Calculated properties

low quartz (SiO₂), Sn-C pair (Sn(Si)–C(O)), charge -1, spin 1/2, about C1 symmetry, nucleus: O with 2 Si at 1.60 to 1.61 Å, 2.86 Å from the atom with the most spin | DD-PBE0 on HSE06 geometries | ¹⁷O hyperfine coupling (Axx + Ayy + Azz)/3: -6.78 MHz | anisotropic ¹⁷O hyperfine coupling constant b (A∥ = a + 2b): -1.59 MHz | oxygen-17 quadrupole coupling constant (QCC): -5.88 MHz | Voronoi spin population of the atom: 0.012 electrons
monoclinic HfO2 (space group P21/c), Al on Hf's site next to N on O's site, charge -1, spin 1/2, on the O site with 3 Hf at a mean 2.08 Å, about C1 symmetry, nucleus: O with 3 Hf at 2.04 to 2.14 Å, 2.81 Å from the atom with the most spin | DD-PBE0 on HSE06 geometries (remark: this charge is never the stable one) | ¹⁷O hyperfine coupling (Axx + Ayy + Azz)/3: -11.1 MHz | anisotropic ¹⁷O hyperfine coupling constant b (A∥ = a + 2b): -5.04 MHz | oxygen-17 quadrupole coupling constant (QCC): 0.88 MHz | Voronoi spin population of the atom: 0.030 electrons